Computed values

## Cs2RuCl6 [Fm-3m]
LDA results
remark: doubtful: it includes the strain energy of another functional's geometry
formation energy per atom: -1.4 eV per atom

## tetragonal Ag₂GeMoN₄ [I4̄, no. 82]
HSE06 results
remark: doubtful: two programs disagree under PBEsol
formation energy per atom: 0.2 eV per atom

## Al2Te3Se2 [Cm]
PBEsol results
formation energy per atom: -0.3 eV per atom

## rhombohedral ordered Mg₀.₂₅Cd₀.₇₅S₀.₅Se₀.₅ [R3m, no. 160]
PBEsol results
formation energy per atom: -0.8 eV per atom

## rhombohedral zinc hexafluorotitanate [R3̄, no. 148]
r2SCAN+D3(BJ) results
formation energy per atom: -3.3 eV per atom

## cubic Ba₂AuAs [Fm3̄m, no. 225]
SCAN results
remark: doubtful: it includes the strain energy of another functional's geometry
formation energy per atom: -1.1 eV per atom

## RbPCl3F [P1]
r2SCAN results
formation energy per atom: -1.6 eV per atom

## tetragonal V₂NiPd₅ [I4/mmm, no. 139]
PBEsol results
formation energy per atom: -0.2 eV per atom

## rhombohedral magnesium nitride [R3̄c, no. 167]
HSE06 results
remark: doubtful: it includes the strain energy of another functional's geometry
formation energy per atom: -0.7 eV per atom
experiment: Mg3N2 (cubic, Ia-3): formation enthalpy -0.956 eV/atom

## rhombohedral RbIrSe₂ [R3m, no. 160]
PBEsol results
formation energy per atom: -0.6 eV per atom

## cubic Mg₂PbO₄ [Fd3̄m, no. 227]
MS2 results
remark: doubtful: it includes the strain energy of another functional's geometry
formation energy per atom: -2.1 eV per atom

## monoclinic SrSnS₂ [Cm, no. 8]
PBEsol results
formation energy per atom: -1.3 eV per atom

## rhombohedral MoPd₂ [R3̄m, no. 166]
PET-MAD-S 1.6 (machine-learned potential) results
formation energy per atom: 0.0 eV per atom

## orthorhombic Cs₂PbSb₂ [Ibam, no. 72]
PBEsol results
formation energy per atom: -0.3 eV per atom

## Sn7S2Se2Te3 [C2/m]
r2SCAN results
formation energy per atom: -0.3 eV per atom

## hexagonal Y₂ScAl₆ [P6/mmm, no. 191]
HSE06 results
formation energy per atom: -0.5 eV per atom